compound & symmetry & system & theory & remark & result \\
\hline
CCC(a) → C2(a) + C(a), CoSi$_2$(110), Co/Si termination & - & - & harmonic transition-state theory on RPBE//rev-vdW-DF2 & - & log10 of the forward rate coefficient in s⁻¹ at 200 °C -6.8; log10 of the forward rate coefficient in s⁻¹ at 300 °C -3.4; log10 of the forward rate coefficient in s⁻¹ at 400 °C -0.9; log10(k$_{rev}$/s⁻¹) at 300 °C, per site at unit coverages 0.7 \\
a-In–Ga–Zn–O with cation ratio In:Ga:Zn = 3:2:1 & - & In atom (bonded to 5 O; 3.98 Å from the defect) at interstitial H (charge -1; as H on metal; nearest metals In at 1.8 Å, In at 2.2 Å, Ga at 3.0 Å, Zn at 3.6 Å and In at 3.7 Å) & r2SCAN meta-GGA & not checked against measurements; a learned potential made the glass; usually not the lowest form at this charge; includes a lasting rearrangement of the glass; without the cell's charged background, about 0.2 eV higher per unit of positive charge; with the core hole its sign may differ & initial-state contribution to the In 1s binding energy shift from the average over In atoms in the defect-free film 0.04 eV; initial-state In 1s core-level shift (CLS) from the same atom's binding energy in the pristine structure 0.09 eV \\
the gas-phase protolysis ScH2Cl + H2 → ScH3 + HCl & - & - & PW6B95-D3(BJ)//ωB97X-D3(BJ) & the same calculation in ωB97M-V missed its lab check on transition metals' reaction enthalpies & enthalpy of reaction at 298 K 223.5 kJ mol⁻¹ \\
amorphous SiO2 with 4.1 OH per nm² & - & band of the Si-O stretch of OH bonded to Si (mixed with the motion of the slab's own bonds; the lower in wavenumber of 2 such; 4 modes per cell) at the reacting site before the step O-H* + Si(nPr)(OMe)3 → O-Si(OMe)3* + C3H8, 1.5 nm² cell & GGA-PBEsol & one small patch, and a learned potential made the glass & avg. bond length (stretching bonds) 1.632 angstrom \\
amorphous Ga-Zn oxide (Ga:Zn = 2:1) & - & O atom (neighbours Ga at 1.90 Å (which has 4 O), Ga at 1.94 Å (4 O), Zn at 2.00 Å (4 O); 1.95 Å from the defect) at an O vacancy (charge +2; the missing O was bonded to 2 Ga and 1 Zn; nearest metals Zn at 1.8 Å, Ga at 2.1 Å, Ga at 2.6 Å, Zn at 3.0 Å and Ga at 3.3 Å) & HSE06 ΔSCF on r2SCAN geometries & not checked against measurements; a learned potential made the glass; without the cell's charged background, about 0.2 eV higher per unit of positive charge & oxygen 1s core-level binding energy minus its mean value in the film without defects 0.87 eV \\
tetragonal (P42/nmc) ZrO2 with Al on 6.25% of the cation sites and Cl on 3.12% of the anion sites & - & stress-free, one quasi-random Zr30Al2O62Cl2 cell & r2SCAN+rVV10 & - & density 5.858 g/cm^3; effective polar phonon frequency ω$_{eff}$ 202 cm^-1 \\
clean Si(100)-p(2×2) with buckled dimers & - & one impact of a neutral 50 eV Ar atom, incident at 30° from the normal, on a line that passes 0.69 Å from Si at the top and 1.27 Å from Si 1.4 Å below the top, slab at 0 K & r2SCAN molecular dynamics & not checked against measurements; not converged with the k-mesh; one trajectory, not a mean & N$_{broken}$, slab bonds still broken between remaining atoms after relaxing 18; number of bonds formed in the slab between the remaining atoms after relaxation 23 \\
clean Cu(100) & - & surface Cu atom (bonded to 8 Cu, and to N of the adsorbate; 0.1 Å above the adsorbate-free surface's top heavy atom; one of 2 alike) beside the adsorbed product of the step NH3 → NH2* + H* (NH3 dissociates at a bond to H), coverage 0.99 per nm² & RPBE ΔSCF on r2SCAN+rVV10 geometries & the product may have lower forms & Cu 2p3/2 core-level binding energy relative to E$_F$ (calibrated against one experimental peak) 932.40 eV; XPS chemical shift of Cu 2p3/2 from the substrate component -0.41 eV \\
gas-phase DI process e⁻ + SeH(NiPr$_2$) → 2e⁻ + SeH⁺ + NiPr$_2$ & - & - & CCSD(T)//ωB97X-D3(BJ) & not checked against measurements & minimum energy thermochemically required for the reaction at 0 K 11.70 eV \\
GaAs & - & gallium–sulfur defect pair (GaAs–SAs), in its lowest form at each charge & HSE06 hybrid DFT & the spin is unsure & defect relaxation volume in charge state +1 at E$_F$ = E$_{VBM}$ 3.3 Å^3; relaxation volume in charge state +1 with the Fermi level at the conduction band minimum 22.1 Å^3; lowest (most negative or least positive) strain derivative of the formation energy among defect orientations, (001) biaxial tension, charge state +1, Fermi level at the valence band maximum -30 meV/%; largest (most positive) strain derivative of the formation energy among defect orientations, (001) biaxial tension, charge state +1, Fermi level at the valence band maximum -11 meV/%; lowest slope of formation energy vs. tensile strain among defect orientations, uniaxial stress along [110], charge +1, Fermi level at the valence band maximum -39 meV/%; max ∂E$_{form}$/∂ε for [110] uniaxial stress, tension positive, maximum taken over orientations, charge state q = +1, ε$_F$ = VBM 10 meV/% \\
the reaction RuH(PF3)3* → RuH(PF3)2* + PF3* on Al/Ru-terminated RuAl(110) & - & - & harmonic transition-state theory on optB88-vdW//rev-vdW-DF2 & the same calculation in rev-vdW-DF2 missed its lab check on barriers; an earlier saddle may be higher & log10 of the forward rate coefficient in s⁻¹ at 200 °C 9.5; log10 of the forward rate coefficient in s⁻¹ at 300 °C 10.0; log10 of the forward rate coefficient in s⁻¹ at 400 °C 10.4; log10(k$_{rev}$/s⁻¹) at 300 °C, per site at unit coverages 5.7 \\
aqueous equilibrium [Cu(C2H3O2)2]⁻ + C2H3O2⁻ ⇌ [Cu(C2H3O2)3]²⁻ & - & ligand, in any protonation state: acetate & PBE0-D3(BJ)/SMD//B3LYP-D4 with no outer waters & the same calculation in ωB97M-V/SMD missed its lab check; the method's mean absolute error on like measurements is 10.0 log units & log K for binding at 25 °C -5.8 \\
NbAl$_3$ & I4/mmm & D022 structure, in shear on (001) along [010], other stresses relaxed & r2SCAN meta-GGA & - & true shear stress at a shear strain of 1.4% 1.62 GPa; true shear stress at a shear strain of 3.5% 4.03 GPa; true shear stress at a shear strain of 7% 7.88 GPa; true shear stress at a shear strain of 10.5% 11.4 GPa; true shear stress at a shear strain of 14% 14.5 GPa; true shear stress at a shear strain of 17.5% 17.0 GPa \\
protolytic ligand substitution of ZrCl₄(g) with (CH₃)₂NNH₂(g) that produces Zr(CH₃N(CH₃)NH)Cl₃(g) and releases HCl(g) & - & - & transition-state theory with Eckart tunneling on r2SCAN-D4//ωB97X-D3(BJ) & the same calculation in ωB97M-V missed its lab check on rates & log10 of the bimolecular rate constant in cm³/(molecule·s) at 100 °C (high-pressure limit) -16.2; log10 of the bimolecular rate constant in cm³/(molecule·s) at 200 °C (high-pressure limit) -15.9; log10 of the bimolecular rate constant in cm³/(molecule·s) at 300 °C (high-pressure limit) -15.6; log10 of the bimolecular rate constant in cm³/(molecule·s) at 400 °C (high-pressure limit) -15.5 \\
fluorinated wz-ZnO(10$\bar{1}$0), 11.9 F nm⁻² & - & ligand transfer F* + AlF(CH3)2 → CH3* + AlF2(CH3), which hands CH3 to a top Zn atom (originally bonded to 4 F and 1 O), 1.34 nm² cell & transition-state theory on r2SCAN+rVV10 & this method missed its lab check on barriers; a higher saddle may lie on the way; the products lie above the transition state; the surface is metastable, as it has a lower form & log10 of the unimolecular rate constant in s⁻¹ at 150 °C, adsorbed state to transition state 6.1; log10 of the unimolecular rate constant in s⁻¹ at 250 °C, adsorbed state to transition state 7.3; log10 of the unimolecular rate constant in s⁻¹ at 350 °C, adsorbed state to transition state 8.0 \\
diamond(111), with one H on each top C atom, after adsorbing 4.6 H per nm² & - & reaction H(g) → H(surface), 0.88 nm² cell & HSE06//r2SCAN+rVV10 & r2SCAN+rVV10 missed its lab check on metals; a rebuilt layer, which a real surface needn't reach & mean energy change of the reaction on going from zero to this coverage -1.43 eV \\
amorphous indium zinc oxide with an atomic In:Zn ratio of 2:1 & - & O atom (bonded to 1 In and 3 Zn; 3.51 Å from the defect) at interstitial H (charge +1; as a hydroxyl; nearest metals Zn at 2.4 Å, In at 2.5 Å, Zn at 2.5 Å, In at 2.9 Å and Zn at 3.1 Å) & r2SCAN meta-GGA & not checked against measurements; a learned potential made the glass; without the cell's charged background, about 0.2 eV higher per unit of positive charge; with the core hole its sign may differ & initial-state contribution to the O 1s binding energy shift from the average over O atoms in the defect-free film 0.04 eV; initial-state O 1s core-level shift (CLS) from the same atom's binding energy in the pristine structure 0.14 eV \\
(0001) face of β-Si$_3$N$_4$ bearing 6.0 NH$_2$ and 6.0 NH per 100 Å² & - & reaction N-Zr(NH2)2(NMe2)* + NH3 → N-Zr(NH2)3* + HNMe2 (co-reactant's ligand exchange; following N-H* + Zr(NMe2)4 → N-Zr(NMe2)3* + HNMe2 and then N-Zr(NMe2)3* + NH3 → N-Zr(NH2)(NMe2)2* + HNMe2 and then N-Zr(NH2)(NMe2)2* + NH3 → N-Zr(NH2)2(NMe2)* + HNMe2; the grafted Zr is bonded to one N, one NH and one NH2 of the surface), 1.50 nm² cell & r2SCAN+rVV10 & - & Zr–N interatomic distance for the new bond in the product structure 2.08 angstrom \\
diffusion of the pair of substitutional Sb and a vacancy on Si sites along the (011) twin boundary in C54 TiSi2 & - & with a the shortest axis and c the longest & RPBE & not checked against measurements & defect segregation energy with respect to bulk TiSi$_2$ (negative = bound) -0.97 eV \\
C_O-H complex near the a-HfO$_2$/a-In$_3$GaZn$_2$O$_8$ interface & - & 6.4 Å into the amorphous In3GaZn2O8 from interface 2 & HSE06 hybrid DFT & one site in one model; a metastable level; the passivant doesn't stay bonded at the defect; includes a wider rearrangement of the stack; this method missed its lab check & Fermi level above the amorphous In$_3$GaZn$_2$O$_8$ VBM at which charge states +6 and +5 have equal formation energy 1.06 eV \\
InGaZnO$_4$ in the amorphous state & - & one N2 molecule, at one cell's lowest site, centred 2.47 Å from the nearest atom of the undisturbed glass, closest contact N to Zn 2.47 Å & PBE0-D3(BJ) on r2SCAN+rVV10 geometries & not checked against measurements; a learned potential made the glass & solution energy (relative to the free gas, negative if bound) 0.54 eV \\
clean anatase-TiO$_2$(101) slab & - & N atom (bonded to 3 F, and to Ti of the surface) of intact adsorbed NF3, coverage 0.86 per nm² & r2SCAN ΔSCF on r2SCAN+rVV10 geometries & its lab check passed, but had no case like this; at best metastable, as a reacted form is lower; less sure, as electrons probably drifted into a level that the hole pulls down & BE(N 1s) relative to E$_{vac}$ of the surface prior to adsorption (single-line experimental calibration) 413.18 eV \\
polar orthorhombic Hf$_{0.5}$Zr$_{0.5}$O$_2$ (space group Pca2_1) with 6.25% of the cations replaced by Ba and 12.5% by Ta & - & stress-free, one quasi-random Hf13Zr13Ta4Ba2O64 cell, lowest unconstrained path found for polarization reversal in 32 formula units & r2SCAN+rVV10 & the saddle is unconfirmed & volume per cation site (TS) 34.85 Å^3; computed VBM–CBM gap (at the transition state) 4.07 eV \\
W(110) with one threefold-site O atom per two top-layer W atoms (2×1 periodicity) & - & C atom (in C2H6N; bonded to 3 H and N; one of 2 alike) of the adsorbed product of the step Hf(NMe2)4 → Hf(NMe2)3* + NMe2*, coverage 0.88 per nm² & RPBE ΔSCF on r2SCAN+rVV10 geometries & not checked against measurements; the product may have lower forms & core-level C 1s binding-energy shift (relative to C bonded to 3 H and N in gaseous Hf(NMe2)4, a mean over 8 such atoms, after adding the adsorbate-free surface's work function) -0.70 eV \\